crystal, symmetry, case, theory, remark, result
free-standing (100) slab of antipolar orthorhombic (Pbca) ZrO2 with 6 cation layers, -, "3 adsorbed H2O per face per 27 Å² surface unit cell, indices based on a 10.1 × 5.3 × 5.1 Å unit cell", r²SCAN on r²SCAN+rVV10 geometries, the same calculation in r2SCAN+rVV10 missed its lab check, "surface formation energy (mean of both faces, relative to the crystal and free H2O at 0 K) -0.49 J m⁻²; average adsorption energy E_ads per H2O molecule, referenced to the clean slab (negative if favourable) -1.316 eV"
free-standing (100) slab of antipolar orthorhombic (Pbca) Hf0.5Zr0.5O2 with 4 cation layers, -, "bare slab with cations ordered in alternating Hf and Zr planes, Miller indices for a 10.0 × 5.2 × 5.1 Å cell", HSE06 on r²SCAN+rVV10 geometries, not checked against measurements, surface formation energy (mean of both faces) 1.84 J m⁻²; relative energy with the bulk monoclinic (P21/c) phase set to zero 815.5 meV per cation; energy of the parent bulk crystal relative to the bulk monoclinic (P21/c) phase 55.4 meV per cation; absolute difference in E_vac between the top and bottom surfaces 0.00 eV
a free-standing (010) film of 6 cation layers cut from polar orthorhombic (Pca21) HfO2, -, "polar axis c, with 2 HCl taken up on each face per 26 Å² cell", one-shot HSE06 on r²SCAN+rVV10 orbitals and geometries, not checked against measurements, "surface formation energy (mean of both faces, relative to the crystal and free HCl at 0 K) -0.13 J m⁻²; E_rel w.r.t. monoclinic P21/c bulk and HCl(g) at 0 K 35.1 meV per cation; energy of the parent bulk crystal relative to the bulk monoclinic (P21/c) phase 71.9 meV per cation; average adsorption energy E_ads per HCl molecule, referenced to the clean slab (negative if favourable) -1.699 eV"
ruthenium aluminide, Pm-3m, "(100) facet (Al termination), reconstruction not included", LDA on rescaled PBEsol geometries, not checked against measurements, surface formation energy (chemical potentials midway between the pure elements' limits) 1.40 J m⁻²
CoSi, P213, "(100) surface, outer planes as cut: Co/Si/CoSi/Co at depths of 0.0/0.1/0.9/2.2 Å", RPBE//rev-vdW-DF2, not checked against measurements, surface formation energy 1.71 J m⁻²
a free-standing (110) film of 4 cation layers cut from rutile (P42/mnm) SnO2, -, bare, LDA on r²SCAN+rVV10 geometries, not checked against measurements, surface formation energy (mean of both faces) 1.35 J m⁻²; excess energy over the rutile-type (P42/mnm) bulk crystal 451.4 meV per cation; absolute difference in E_vac between the top and bottom surfaces 0.00 eV
vanadium disilicide (10-11) surface, P6222, outer planes as cut: Si/VSi/V/VSi at depths of 0.0/0.5/1.1/1.7 Å, r²SCAN+rVV10//rev-vdW-DF2, not checked against measurements, surface formation energy (at mid-range chemical potentials) 2.61 J m⁻²
"a free-standing (10-10) film of 12 cation layers cut from α (corundum, R-3c) Al2O3", -, "indexed on a 4.8 × 4.8 × 13.0 Å cell, with 6 H2O taken up on each face per 62 Å² cell", LDA on r²SCAN+rVV10 geometries, the same calculation in r2SCAN+rVV10 missed its lab check, "surface formation energy (mean of both faces, relative to the crystal and free H2O at 0 K) -0.82 J m⁻²; average adsorption energy E_ads per H2O molecule, referenced to the clean slab (negative if favourable) -2.188 eV"
Al3Ni2 (10-11) surface, P-3m1, "outer planes as cut: Ni/Ni/Al/Al2 at depths of 0.0/0.1/1.4/1.5 Å, axes: 4.0 × 4.0 × 4.9 Å", rev-vdW-DF2, not checked against measurements, surface formation energy (at mid-range chemical potentials) 2.99 J m⁻²; surface formation energy (Al-poor limit) 2.78 J m⁻²; surface formation energy (Al-rich limit) 3.20 J m⁻²
freestanding anatase (I41/amd) TiO2 (100) slab with 12 cation layers, -, no adsorbates, r²SCAN+rVV10, not checked against measurements, surface formation energy (mean of both faces) 0.98 J m⁻²; absolute difference in E_vac between the top and bottom surfaces 0.03 eV
scandium monosilicide (021) surface, Cmcm, "outer planes as cut: Si/Si/Sc/Sc at depths of 0.0/0.5/1.6/1.8 Å, axes: 4.0 × 9.9 × 3.7 Å", r²SCAN+rVV10//rev-vdW-DF2, not checked against measurements, surface formation energy (at mid-range chemical potentials) 2.31 J m⁻²
molybdenum, Im-3m, "(4 3 -1)-oriented surface, vicinal to (110), no surface reconstruction", GGA-PBEsol, not checked against measurements, surface formation energy 3.33 J m⁻²